DFT results

Crystal  Symmetry  Functional  √⟨u²⟩ per Cartesian component for Mg at 0 K [Å]  √⟨u²⟩ per Cartesian component for Mo at 0 K [Å]  √⟨u²⟩ per Cartesian component for O at 0 K [Å]  √⟨u²⟩ per Cartesian component for H at 0 K [Å]
MgMoO$_{4}$·H$_{2}$O  P$\bar{1}$  r²SCAN  0.052  0.035  0.066  0.156